DFT results

[vdW-DF] monoclinic AsGa₂InP₂ (010) surface in Cm, 6.0 Å slab: ionization potential = 5.28 eV
[PBE+D3(BJ)] monoclinic BiCl₄Li in C2/m, 2D sheet, thickness of 2 layers: ionization potential = 7.46 eV